Calculated properties

| crystal | system | method | remark | activation energy from the adsorbed state [eV] | transition-state energy relative to the separated reactants [eV] |
|---|---|---|---|---|---|
| Cl/NH-terminated β-Si3N4(0001) (6.0 Cl/nm², 6.0 NH/nm²) | etch step (*N)2(*NH)SiCl + H2O(g) → (*N)2SiCl(OH)···*NH2 (H2O adding across the Si-N back bond (to *NH)), simulation box with 1.50 nm² in-plane area | HSE06-D3(BJ)//r²SCAN+rVV10 | r2SCAN+rVV10 missed its lab check on barriers | 1.77 | 1.61 |